Calculated properties

SrCa3Au4Sb4 (Fmm2, #42) by HSE06 -> ΔHf -0.85 eV per atom
Cu2ZnSiS2Te2 (C2, #5) by HSE06 -> lattice parameter along the a axis 12.48 Å, lattice constant b 5.627 Å, unit-cell parameter c 5.600 Å, mass density 5.038 g cm⁻³, mean nearest-neighbor separation 2.325 Å, β (conventional cell) 115.2 deg
MgZrAg (P63/mmc, #194) by BLYP -> V/N 20.7 Å³/atom
Pd3In (Pm-3m, #221) by PBEsol (remark: without LO-TO splitting) -> highest optical phonon frequency at Γ 205 cm⁻¹
MgCd2Zn4O7 (Cm), -0.5% biaxial strain in the (001) plane by r2SCAN -> V/N 10.6 Å³/atom
C2Cl4S2 (P21/c, #14) by HSE06+D3(BJ) -> calculated Eg^dir 4.311 eV
Ca3AsF3 (P21/m, #11) by BLYP -> CBM effective mass 0.48 m_0
LuAgSeTe (R-3m, #166) by r2SCAN -> orientationally averaged effective hole mass (harmonic average) 0.723 m_0
HgZnSSe (P3m1), +1% biaxial strain in the (0001) plane by PBEsol -> strain energy 1.349 meV atom⁻¹, half-trace of the in-plane stress tensor (compression negative) 0.905 GPa
Li2AlH5 (P4/mmm, #123) by LDA -> V/N 9.7 Å³/atom
Pd3PtTe4 (C2/m, #12) by PET-MAD-S 1.6 (machine-learned potential) -> ΔHf -0.33 eV per atom
Ga4As2PSb (I-4, #82) by HSE06 (remark: without LO-TO splitting) -> highest optical phonon frequency at Γ 341 cm⁻¹